DFT results

[DFT (PBEsol)] α-cristobalite SiO2 in P43212, Sb substituting for Si, 1 in 8: substitutional energy = 6.15 eV